Calculated properties

compound  symmetry  case  functional  remark  result
GaAs  F-43m  interstitial Ni at the As core of the perfect 60° dislocation, Burgers vector 1/2⟨110⟩, line along ⟨110⟩, glide plane (111), core structure: glide set, with a 5/7 ring and a single period, one defect per 16.0 Å of line  DFT (r2SCAN)  -  Ni nearest-neighbour distance at the dislocation core (q = 0) 2.20 Å; Loewdin partial charge of the nickel atom at the dislocation core, for overall defect charge 0 0.50 e; distance of the lowest-energy site from the dislocation core centre, charge state 0 0.5 Å; excess Voronoi cell volume in the defect-free core at its preferred segregation site (charge state 0) 0.3 %
Ni atom dissolved interstitially in amorphous Al2SiO5  -  charge -1 e, most stable site in each amorphous cell, cell-averaged  DFT (r2SCAN)  this method missed its lab check; a learned potential made the glass  dNN of Ni 2.12 Å